Simulation summary

## β-Si₃N₄ (P6₃/m), bismuth substitutional on silicon, μ_tot(q = 0) = 1 μB, μ_tot(q = -1) = 0 μB, q = 0 in a metastable atomic configuration
HISS results
remark: it has rearranged away from the named sites; one charge is never the lowest (negative U); such values missed their lab check
vertical emission energy for recombination of a conduction band electron with the defect in charge state 0: 3.30 eV
optical ionization energy (vertical) for electron detrapping from charge -1: 5.33 eV
vertical optical emission energy, defect to valence band, charge -1 before capture: 1.29 eV
vertical optical ionization energy, hole to the valence band, initial charge state 0: 3.33 eV

## the reaction CH3N* → CH3* + N* on Si-terminated CoSi2(111)
harmonic transition-state theory on r2SCAN+rVV10//rev-vdW-DF2 results
remark: the same calculation in rev-vdW-DF2 missed its lab check on barriers; the surface itself rearranges; a lower minimum than the products' lies just after the saddle
log10 of the site-normalized backward rate constant in s⁻¹ at unit coverages, 300 °C: -6.6

## clean α-Al₂O₃(0001) slab, surface O atom (bonded to 3 Al, and to Ta of the adsorbate; level with the adsorbate-free surface's top heavy atom; one of 3 alike) beside intact adsorbed TaCl5, coverage = 0.73/nm2
PBEsol ΔSCF on r2SCAN+rVV10 geometries results
remark: its lab check passed, but had no case like this
O 1s core ionization energy (relative to the vacuum level of the surface with no adsorbate, calibrated using one experimental peak): 536.44 eV
binding energy offset of the oxygen 1s photoemission peak from the substrate's own peak: 0.98 eV

## one W ad-atom on W(110) covered by 1.0 ML of pseudomorphic Pt
PBEsol results
remark: the same calculation in r2SCAN+rVV10 missed its lab check on metal adatoms; the added element's arrangement is assumed
ΔE_ads from the free atom (negative = exothermic): -5.946 eV

## short-circuited Mo(110)/Hf₀.₅Zr₀.₅O₂(001)/Mo(110) capacitor with a polar Pca2_1 film, 8 cation planes thick, ordered alloy, bcc Mo strained to fit the film, single domain, polarization counted from cubic fluorite, with Si in place of all the outermost cations at its top interface, polarized toward the top interface
r2SCAN+rVV10 results
remark: the same calculation in HSE06 missed its lab check; an interface reacted
E_C − E_F at the interface that the polarisation points away from: 1.52 eV
electron Schottky barrier height with polarization pointing toward the interface: 0.86 eV
Φ_p (P pointing away from the interface): 3.07 eV
hole injection barrier at the electrode to which the polarization points: 3.73 eV

## bare Ru(0001), surface Ru atom (bonded to 9 Ru, and to 2 C of the adsorbate; level with the adsorbate-free surface's top heavy atom; one of 2 alike) beside the adsorbed product of the step aniline → NHPh* + H* (aniline dissociates at a bond to H), coverage 0.99 per nm²
r2SCAN ΔSCF on r2SCAN+rVV10 geometries results
remark: its lab check passed, but had no case like this; the product may have lower forms
ruthenium 3d5/2 electron binding energy below the Fermi level after calibration against a single experimental peak: 279.71 eV
binding energy offset of the ruthenium 3d5/2 photoemission peak from the substrate's own peak: -0.28 eV
initial-state Ru 3d5/2 chemical shift referenced to the substrate signal: -0.27 eV
relaxation contribution to the Ru 3d5/2 chemical shift with respect to the substrate peak: -0.01 eV

## gaseous dichlorodioxotungsten (WO2Cl2), Cl atom (bonded to W; one of 2 alike), isolated molecule
r2SCAN on r2SCAN+rVV10 geometries results
Bader charge on Cl in the ground state: -0.48 e
Bader charge of Cl with the core hole (hole charge included): 0.17 e

## gas-phase dissociative ionization e⁻ + MoCl5(SMe) → MoCl4(SMe) + Cl⁺ + 2 e⁻
PBE0-D3(BJ)//ωB97X-D3(BJ) results
remark: not checked against measurements
thermodynamic energy threshold E_thr at 0 K: 14.17 eV

## InGaZnO₄ with an amorphous structure, O atom (neighbours Ga at 1.89 Å (which has 5 O), In at 2.04 Å (4 O), In at 2.25 Å (6 O); 4.06 Å from the defect) at an O vacancy holding one H (charge 0; as H on metal; the missing O was bonded to 1 In and 3 Zn; nearest metals Zn at 1.7 Å, Zn at 1.9 Å, Zn at 2.6 Å, In at 2.7 Å and Ga at 3.2 Å)
LAK on r2SCAN geometries results
remark: a learned potential made the glass; this form is never the stable one in HSE06
local s spin magnetization inside the PAW sphere: 0.006 electrons
α minus β p-electron population in the atom's PAW sphere: 0.123 electrons

## ZrSi (zirconium silicide) (Cmcm), Zr_Si-V_Si pair
RPBE results
remark: the same calculation in r2SCAN missed its lab check on diffusion in compounds
E_f,eff (300 °C, stoichiometric composition): 5.40 eV

## SiO2 on Si(001) under 1.5% biaxial compression, Si atom (bonded to 4 Si at 2.33 to 2.34 Å; 2.6 Å from the defect's centre; 8.9 Å into the Si from the interface) at interstitial H (charge -1; 9.0 Å into the Si from the interface) in a stack
HSE06 ΔSCF results
remark: atoms' shifts narrowly missed their lab check; one small model of the interface; the frozen core made Si's shifts 12% too large in test molecules
defect-induced shift in the Si 2p binding energy of the same atom: -0.59 eV

## the gas-phase reaction RhCp(CO)(PEt3) → RhCp(PEt3) + CO
ωB97M-V//PBE0-D3(BJ) results
remark: not checked against measurements; a ground state's spin is unsure
bond-breaking enthalpy at 298 K: 227.7 kJ/mol
ΔG (298 K, 1 bar): 182 kJ/mol
ΔG (500 K, 1 bar): 150 kJ/mol
ΔG (700 K, 1 bar): 117 kJ/mol

## hydrogen transfer from adsorbed Ta(NH₃) to the N-terminated ε-TaN(10-11) surface to form adsorbed Ta(NH₂)
r2SCAN+rVV10//rev-vdW-DF2 results
remark: this method puts whole depositions too far uphill
energy of reaction with all species adsorbed separately: -1.56 eV

## gas-phase dissociative ionization e⁻ + AlF3(PMe3) → AlF3 + PMe3⁺ + 2 e⁻
B2GP-PLYP-D3(BJ)//ωB97X-D3(BJ) results
remark: not checked against measurements
thermodynamic energy threshold E_thr at 0 K: 9.24 eV

## a-In–Ga–Zn–O with cation ratio In:Ga:Zn = 1:3:6, Zn atom (bonded to 5 O at 1.95 to 2.31 Å), pristine structure from quench run 2
HSE06 on r2SCAN geometries results
remark: such values missed their lab check; a learned potential made the glass; the sign means little, as η is near 1
⁶⁷Zn quadrupolar coupling constant C_Q: -11.7 MHz

## reaction RhO(cod)* → RhO* + cod* on Rh(211), cod: 1,5-cyclooctadiene
harmonic transition-state theory on rev-vdW-DF2 results
remark: this method missed its lab check on barriers
log10 of the forward rate constant in s⁻¹ at 200 °C: 6.5
log10 of the forward rate constant in s⁻¹ at 300 °C: 7.7
log10 of the forward rate constant in s⁻¹ at 400 °C: 8.5
log10 of the site-normalized backward rate constant in s⁻¹ at unit coverages, 300 °C: 4.2